r²SCAN run on Nb5Pd4As4 (space group I4/m) finished: shear modulus = 61 GPa, tensile modulus = 164 GPa
r2SCAN+rVV10 run on FeB-type MnB finished: density = 6.60 g/cm^3, formation energy ΔEcp relative to the most competing phases = -82 meV atom⁻¹, cohesive energy of the solid = 5.38 eV atom⁻¹, total DOS at the Fermi energy = 0.19 per eV per atom; vs experiment: density 6.12 g/cm³ (288 K)
r²SCAN run on Ti4CrGe3 (space group P-31m) finished: ΔEf = -0.6 eV atom⁻¹
a model fitted to full electron-phonon transport (PBEsol, on bands fitted to HSE06's) run on Sr3Si2As4 (space group C2/c), carriers: electrons finished: maximum n-type power factor (direction-averaged, from a model fitted to full matrix elements) = 6.8 μW/(cm K²)
r²SCAN run on YCuAl (space group P-62m), (11-20) surface finished: surface energy σ = 1.5 J/m2
r²SCAN run on BaAl2Te2Se2 (space group Cccm) finished: volume = 33 Å³ per atom
r²SCAN run on scheelite-type AgTcO4, (112) facet finished: surface energy σ = 0.2 J/m2
PBEsol+DMFT at 600 K with J = 0 eV and a fixed double counting, paramagnetic run on Ni2In-type Co2Ge, j: 0.0, double counting: fixed, bands: pbesol, kelvin: 600 finished: paramagnetic DMFT band gap = 0.0 eV, DMFT mass enhancement = 1.50, DMFT-calculated electronic heat capacity coefficient per f.u. = 13.5 mJ/(mol K²), largest screened local moment along one axis from paramagnetic DMFT = 0.20 μB, largest equal-time local moment ⟨m_z²⟩^(1/2) from dynamical mean-field theory (DMFT) = 1.29 μB; vs experiment: Co2Ge (hexagonal, P63/mmc): band gap 0 eV (metallic, no gap)
r2SCAN+rVV10 run on Cu2CdSnTe2Se2 (space group C2) finished: density = 5.95 g/cm^3, formation energy ΔEcp relative to the most competing phases = 24 meV atom⁻¹, cohesive energy of the solid = 3.25 eV atom⁻¹
r2SCAN+rVV10 run on CdSbP (space group C2), (001) facet finished: surface energy σ = 0.6 J/m2
r²SCAN run on anatase TiO2 finished: magnetic moment = 0.0 μB per atom
r²SCAN run on NaNpO4 (space group Cmmm) finished: ΔEf = -2.5 eV atom⁻¹
PBEsol run on D022-MgAl3 finished: shear modulus = 34 GPa, tensile modulus = 88 GPa
r²SCAN run on FeCo4Al3 (space group R-3m) finished: density = 6.82 g/cm^3, formation energy ΔEcp relative to the most competing phases = 34 meV atom⁻¹, cohesive energy of the solid = 4.72 eV atom⁻¹, total DOS at the Fermi energy = 0.39 per eV per atom
r²SCAN run on MnCo5Ga2 (space group I4/mmm) finished: incompressibility = 190 GPa
r²SCAN run on Ni6O7 (space group P-1) finished: ΔEf = -1.1 eV atom⁻¹
r2SCAN+rVV10 run on P2O3F4 (space group Cmcm), (401) facet finished: IP = 8.6 eV
r2SCAN+rVV10 run on ordered ZnTe0.2Se0.8 (space group P3m1) finished: ΔEf = -0.7 eV atom⁻¹
r²SCAN run on orthorhombic SiS2 finished: density = 1.92 g/cm^3, formation energy ΔEcp relative to the most competing phases = -440 meV atom⁻¹, cohesive energy of the solid = 4.28 eV atom⁻¹; vs experiment: density 2.02 g/cm³ (orthorhombic), cohesive energy 4.21 eV per atom (heats of formation)
GW (G₀W₀@HSE06) run on GaAl4Sb5 (space group Imm2) finished: computed VBM–CBM gap = 1.9 eV; vs experiment: Al0.8Ga0.2Sb (alloy, F-43m): band gap 1.49 eV (300 K, cast ingot, p-type 8.6e17 to 2.8e18 cm-3, optical)
r²SCAN run on orthorhombic PtSi (space group Pnma) finished: shear modulus = 77 GPa, tensile modulus = 202 GPa
r2SCAN+rVV10 run on In2GeTe (space group I-42d) finished: density = 5.54 g/cm^3, formation energy ΔEcp relative to the most competing phases = 6 meV atom⁻¹, cohesive energy of the solid = 3.18 eV atom⁻¹
r²SCAN run on TiMn2 (space group P63/mmc) finished: maximum local magnetic moment = 2.86 μB, volume magnetization μ0M = 0.00 T, magnitude of the spin polarization at the Fermi level = 0.00 %
r²SCAN run on Na2Mg3F8 (space group R-3m) finished: density = 2.78 g/cm^3, formation energy ΔEcp relative to the most competing phases = 43 meV atom⁻¹, cohesive energy of the solid = 4.65 eV atom⁻¹
AFQMC on cohesion (against r2SCAN) run on Y2O2Te (space group I4/mmm) finished: AFQMC correction to the cohesive energy = 0.11 eV atom⁻¹
r²SCAN run on Sr8Bi4O17 (space group Cm) finished: magnetic moment = 0.0 μB per atom
r²SCAN run on MnCo6Al5 (space group Cmmm) finished: volume = 11 Å³ per atom
r²SCAN run on HfCrSi (space group Pnma), spin-paired calculation finished: shear modulus = 109 GPa, tensile modulus = 273 GPa
HSE06 run on CaGeTe2 (space group Pm) finished: bulk modulus calculated with the HSE06 hybrid functional = 32 GPa, modulus of rigidity from HSE06 = 18 GPa, elastic modulus E at the HSE06 level = 46 GPa
r²SCAN run on RuSi4P4 (space group P1) finished: volume = 17 Å³ per atom
r²SCAN run on AgCuIn2Sn2S8 (space group Imm2) finished: density = 4.88 g/cm^3, formation energy ΔEcp relative to the most competing phases = 9 meV atom⁻¹, cohesive energy of the solid = 3.55 eV atom⁻¹
r2SCAN+rVV10 run on Cd3BeS4 (space group I-42m) finished: volume = 22 Å³ per atom